DFT results

Calculations on orthorhombic ZnSe2O5 [Pbcn, #60] with r2SCAN yield a ρ of 4.69 g/cm^3, an energy relative to competing phases of -6 meV per atom and an E_coh per atom of 3.61 eV atom⁻¹.
Calculations on LaBeB3O7 [Pc] with PBEsol yield a ρ of 4.81 g/cm^3.
Calculations on monoclinic Li2PtO3 [C2/m, #12] with r2SCAN yield a ρ of 7.67 g/cm^3, an energy relative to competing phases of -78 meV per atom and an E_coh per atom of 4.39 eV atom⁻¹.
Calculations on tetragonal BaAu2As2 [I4/mmm, #139] with r2SCAN yield a ρ of 9.64 g/cm^3, an energy relative to competing phases of 108 meV per atom, an E_coh per atom of 3.49 eV atom⁻¹ and a total DOS at the Fermi energy of 0.21 per eV per atom.
Calculations on LiBeF3 [P-421c] with r²SCAN+rVV10 yield a ρ of 1.79 g/cm^3, an energy relative to competing phases of 55 meV per atom and an E_coh per atom of 4.99 eV atom⁻¹.
Calculations on cubic TiMo [Fd-3m, #227] with r2SCAN yield a ρ of 7.45 g/cm^3, an E_coh per atom of 5.22 eV atom⁻¹ and a total DOS at the Fermi energy of 1.289 per eV per atom.
With r2SCAN, we obtain for tetragonal NbRuPt4Si [P4/mmm, #123] a ρ of 15.56 g/cm^3, an energy relative to competing phases of -25 meV per atom, an E_coh per atom of 6.43 eV atom⁻¹ and a total DOS at the Fermi energy of 0.51 per eV per atom.
Calculations on Rb2H2TeSe [Pmc21] with r²SCAN+rVV10 yield a ρ of 3.89 g/cm^3, an energy relative to competing phases of 27 meV per atom and an E_coh per atom of 2.66 eV atom⁻¹.
Calculations on Li2B4O7 [P-1] with r²SCAN+rVV10 yield a ρ of 2.16 g/cm^3, an energy relative to competing phases of 44 meV per atom and an E_coh per atom of 6.30 eV atom⁻¹. In the lab, Li2B4O7 (diomignite, I41cd) shows a density of 2.437 g/cm³ (calculated from X-ray cell).
Calculations on trigonal Ru3RhB6 [P3m1, #156] with r2SCAN yield a ρ of 8.29 g/cm^3, an energy relative to competing phases of 51 meV per atom, an E_coh per atom of 6.46 eV atom⁻¹ and a total DOS at the Fermi energy of 0.23 per eV per atom.
With r2SCAN, we obtain for cubic CuH [Fm-3m, #225] a ρ of 7.51 g/cm^3, an energy relative to competing phases of 254 meV per atom, an E_coh per atom of 2.86 eV atom⁻¹ and a total DOS at the Fermi energy of 0.01 per eV per atom. Experiment gives CuH (wurtzite (B4), P63mc) a density of 6.38 g/cm³.
Calculations on β-BaZn2As2 [I4/mmm] with r²SCAN+rVV10 yield a ρ of 6.13 g/cm^3, an energy relative to competing phases of 27 meV per atom, an E_coh per atom of 3.16 eV atom⁻¹ and a total DOS at the Fermi energy of 0.01 per eV per atom.